1. 3C-SiC in F-43m, Au on Si's site, net spin 2 μB at charge +1 and 3 μB at charge 0: HISS + one-dimensional multiphonon theory with HSE06 coupling (remark: such values missed their lab check badly, and real capture can be far faster) hole capture cross-section σ_p at room temperature via direct multiphonon emission, defect charge q = 0 before capture 1.6e-16 cm²
2. rhombohedral perovskite LaAlO3, substitutional vanadium on the Al site, defect charge of +2: r²SCAN (remark: such values missed their lab check) initial-state contribution to the O 1s XPS binding-energy shift from the pristine crystal, averaged over 6 atoms 1.9 Å from the defect centre 1.27 eV
3. amorphous 1:3:2 indium-gallium-zinc oxide, Ga atom (bonded to 4 O; 3.65 Å from the defect) at an O vacancy (charge 0; the missing O was bonded to 2 Ga and 2 Zn; nearest metals Zn at 1.5 Å, Ga at 1.5 Å, Zn at 2.3 Å, Ga at 2.3 Å and Ga at 3.5 Å): LAK on r2SCAN geometries (remark: such values missed their lab check; a learned potential made the glass) ⁷¹Ga NMR quadrupolar coupling parameter C_Q -15.4 MHz
4. restructured form of amorphous SiO2 with F, one impact of a neutral 25 eV H atom, at normal incidence, lateral offsets 0.56 Å from F (1.4 Å down from the top) and 0.92 Å from Si (2.3 Å down from the top), surface at 0 K: r2SCAN molecular dynamics (remark: not checked against measurements; a longer run might end differently; one trajectory, not a mean; a learned potential made the glass) final number of broken substrate bonds 0.00